DFT results

When a 2D slab of HfNbS4 in #10 (2 ML) is calculated with LDA, the average DOS within approximately ±0.2 eV of the Fermi level is 0.409 states/eV per atom.